Calculated properties

4H-SiC, vanadium atom occupying a Si lattice site paired with a Cl atom occupying a C lattice site, 4H polytype, charge -1, spin 3/2, on the hexagonal site of C and the hexagonal site of Si, about Cs symmetry, nucleus: V with 3 C at 1.99 to 2.00 Å and 1 Cl at 2.34 Å, part of the defect and with the most spin by HSE (remark: transition-metal guests' couplings missed their lab check; the orbital term is left out, and may be large) => principal ⁵¹V hyperfine value (smallest in size) -1.05 MHz, principal ⁵¹V hyperfine value (middle in size) 3.56 MHz, principal ⁵¹V hyperfine value (largest in size) 129 MHz, core-polarization part of the isotropic ⁵¹V hyperfine coupling -185 MHz